DFT results

| crystal | case | theory | remark | result |
|---|---|---|---|---|
| amorphous oxide with a metal composition of In:Ga:Zn = 2:1:3 | 12 non-hydroxyl O atoms (those within 4 Å of the defect) at interstitial H (charge +1; as a hydroxyl; nearest metals Ga at 2.4 Å, In at 2.5 Å, Zn at 2.6 Å, Zn at 2.7 Å and In at 3.2 Å) | DFT-r2SCAN | not checked against measurements; a learned potential made the glass; includes a lasting rearrangement of the glass; without the cell's charged background, about 0.2 eV higher per unit of positive charge | average initial-state O 1s BE shift vs. the same atoms in the defect-free cell 0.10 eV |
| Pt(111)/a-Al2O3/Pt(111) | model's 9 O atoms bonded to four Al in the amorphous Al2O3 in a stack | PBEsol on r2SCAN geometries | atoms' shifts narrowly missed their lab check; one small model of the interface; the shift's zero is unsure by a few tenths of an eV | mean O 1s binding energy shift in the initial-state approximation, relative to the average binding energy in amorphous Al2O3 at 3–5.5 Å from the metal 0.58 eV; minimum initial-state O 1s core-level shift relative to the mean line in amorphous Al2O3 3 to 5.5 Å from the metal 0.29 eV; max. initial-state O 1s BE shift vs. the mean BE in a-Al2O3, 3–5.5 Å from the metal 1.17 eV |
| amorphous oxide with a metal composition of In:Ga:Zn = 1:3:6 | 11 O atoms (those within 4 Å of the defect) at an O vacancy (charge +2; the missing O was bonded to 1 Ga and 3 Zn; nearest metals Zn at 2.3 Å, Zn at 2.5 Å, Zn at 2.6 Å, Ga at 2.8 Å and Zn at 3.2 Å) | DFT-r2SCAN | not checked against measurements; a learned potential made the glass; includes a lasting rearrangement of the glass; without the cell's charged background, about 0.2 eV higher per unit of positive charge | average initial-state O 1s BE shift vs. the same atoms in the defect-free cell 0.21 eV |
| a-In-Ga-O (cation ratio In:Ga = 1:5) | 13 O atoms (those within 4 Å of the defect) at interstitial H (charge -1; as H on metal; nearest metals Ga at 1.6 Å, Ga at 1.9 Å, Ga at 2.6 Å, Ga at 2.9 Å and Ga at 3.0 Å) | DFT-r2SCAN | not checked against measurements; a learned potential made the glass; usually not the lowest form at this charge; without the cell's charged background, about 0.2 eV higher per unit of positive charge | average initial-state O 1s BE shift vs. the same atoms in the defect-free cell -0.21 eV |